DFT results

Task: estimate the PBEsol on r²SCAN geometries result for migration of the gold interstitial in B2Ta (space group P6/mmm) (remark: not checked against measurements).
Answer: E_m in the (001) plane 4.00 eV, upper bound on the 3D migration barrier 5.15 eV, transition-state solution energy of Au, highest saddle, vs. elemental bulk Au 12.94 eV, ΔE (true interstitial − most stable form, on a host atom's site) 4.99 eV and interstitial migration energy E_m along a path that never takes a substitutional site 0.20 eV

Task: estimate the RPBE result for Sn migration by the vacancy mechanism in Ni (space group Fm-3m) (path: the lowest for long-range travel, on Ni's site, paired with a vacancy of Ni).
Answer: diffusion barrier 1.19 eV

Task: estimate the r²SCAN result for diffusion of the interstitial H in bulk fluorite NiSi2 (remark: not checked against measurements).
Answer: migration barrier E_m 0.28 eV

Q: What does r²SCAN give for manganese diffusion by exchange with a vacancy in NTa (space group P-62m) (occupying the Ta lattice site, associated with a missing Ta atom) (remark: not checked against measurements; activation energies built on it missed their lab check)?
A: The E_m in the (001) plane is 3.93 eV, the upper bound on the 3D migration barrier is 4.97 eV and the maximum saddle-point energy of the dopant-moving jumps, with the lowest dopant–vacancy pair as zero is 1.10 eV.

Q: What does PBEsol on r²SCAN geometries give for bismuth diffusion by exchange with a vacancy in NNb (space group P-6m2) (occupying the Nb lattice site, associated with a missing Nb atom) (remark: not checked against measurements; activation energies built on it missed their lab check)?
A: The E_m in the (001) plane is 3.20 eV, the upper bound on the 3D migration barrier is 3.53 eV and the maximum saddle-point energy of the dopant-moving jumps, with the lowest dopant–vacancy pair as zero is 1.77 eV.

Q: What does PBEsol give for diffusion of the pair of substitutional Nb and a vacancy on Ni sites in bulk CsCl-type NiAl (remark: not checked against measurements)?
A: The migration barrier E_m is 2.62 eV.

Q: What does PBEsol on r²SCAN geometries give for chromium diffusion by exchange with a vacancy in Al2Au (space group Fm-3m) (occupying the Al lattice site, associated with a missing Al atom) (remark: not checked against measurements; activation energies built on it missed their lab check)?
A: The activation energy for migration in three dimensions is 1.08 eV and the maximum saddle-point energy of the dopant-moving jumps, with the lowest dopant–vacancy pair as zero is 1.20 eV.

Q: What does r²SCAN give for diffusion of the pair of substitutional Sb and a vacancy on Si sites along the (112)[1-10] symmetric tilt grain boundary in C11b MoSi2 (remark: not checked against measurements)?
A: The activation energy for migration along [1-10] is 2.97 eV, the activation energy for migration along [11-1] is 4.20 eV, the migration barrier along the easiest direction, referenced to bulk is 2.00 eV and the migration barrier in the easiest direction minus the bulk's, plus the segregation energy is -1.16 eV.

Q: What does RPBE give for atomic silicon adsorbed on the Si-terminated (110) surface of TiSi2 in the C49 structure (lowest-energy displacement pattern found for the top atoms in the termination's own unit cell) (remark: the same calculation in r2SCAN missed its lab check on pure metals' adatoms; its lowest form is Si vacancy plus 2 × Si adatom; a lower path may exist; may depend on the cell's size; uses lower magnetic states in which it wasn't relaxed; this form of the face wouldn't be stable in equilibrium)?
A: The E_m (∥ [001]) is 0.83 eV, the hopping barrier along [001] measured from the deepest metastable state on the hop path is 0.38 eV, the energy of the saddle point for diffusion in the [001] direction with respect to the unreconstructed defect is 0.70 eV, the migration energy barrier transverse to [001] is 1.10 eV, the E_m across [001] (from the lowest metastable state on the path) is 1.01 eV and the saddle-point energy for hopping across [001], referenced to the unreconstructed defect is 0.97 eV.

Q: What does optB86b-vdW on r²SCAN geometries give for zirconium diffusion by exchange with a vacancy in Ni3Si (space group Pm-3m) (occupying the Ni lattice site, associated with a missing Ni atom) (remark: not checked against measurements; activation energies built on it missed their lab check)?
A: The activation energy for migration in three dimensions is 1.21 eV and the maximum saddle-point energy of the dopant-moving jumps, with the lowest dopant–vacancy pair as zero is 1.21 eV.

Task: estimate the r²SCAN result for migration of the vanadium interstitial in NTa2 (space group P-31m) (remark: not checked against measurements).
Answer: E_m in the (001) plane 0.83 eV, activation energy for migration in three dimensions 0.92 eV and transition-state solution energy of V, highest saddle, vs. elemental bulk V 7.33 eV

Task: estimate the optB86b-vdW on r²SCAN geometries result for titanium diffusion by exchange with a vacancy in Ni2Si (space group Pnma) (at a Ni lattice site with a paired Ni vacancy, cell axes ordered b < a < c) (remark: not checked against measurements; activation energies built on it missed their lab check).
Answer: E_m along [010] 1.64 eV, upper bound on the migration barrier within the (100) plane 1.81 eV, upper bound on the 3D migration barrier 1.83 eV and maximum saddle-point energy of the dopant-moving jumps, with the lowest dopant–vacancy pair as zero 1.18 eV